First-principles data

Fe$_{6}$GaGe [P$\bar{6}$m2] was studied in DFT (r2SCAN), where its volume equals 12.2 Å³ per atom.
Within DFT (r2SCAN), ScZrFeGe2 [C2/m] is found to have a volume of 17.3 Å³ per atom.